Computed values

With DFT (LDA), we obtain for a neutral Al-on-Ga antisite defect (site 1 of 6) in InGa6AlN8 in Cm, monoclinic (supercell of 32 atoms) a computed maximum gap around the Fermi energy of 1.509 eV and a computed E_LUMO − E_HOMO of 1.509 eV.